Calculated properties

1. vaterite LuBO3 [C2/c], ion: Cu, by: interstitial, directions: 1: a search for hops corrected in HSE06 (with a learned potential, which alone relaxed some or all structures) HSE06 migration barrier of interstitial Cu along the lowest-energy path 1.61 eV
2. Os4Nd3SrSi12 [Imm2], (010) facet: r2SCAN meta-GGA surface energy 1.48 J m⁻²
3. Ni3Ge5Si [P3m1]: r2SCAN meta-GGA net spin moment 0.00 Bohr magnetons per atom
4. Sr4BiSe2I [I4/mmm]: HSEsol atomic volume 34.2 Å³ per atom